According to RPBE, an ordered substitutional alloy with Co occupying 1/16 of the Ru sites in ruthenium (Ru) (#194) (Ru15Co (P-6m2), uncharged cell) (remark: may be of another magnetic state) has a mean lattice constant a (of the host's cell) of 2.724 Å and a mean lattice constant c (of the host's cell) of 4.291 Å.
According to DD-PBE0 on HSE06 geometries, In on Ga's site next to Mn on Ga's site in wurtzite GaN (P63mc) (charge +1, spin 3/2, about C1 symmetry, nucleus: Ga with 4 N at 1.93 to 2.00 Å, 3.15 Å from the atom with the most spin) (remark: the isotropic part lacks core polarization) has an isotropic ⁶⁹Ga hyperfine coupling a of 19.9 MHz and an axial ⁶⁹Ga hyperfine coupling b (A∥ = a + 2b) of 1.09 MHz.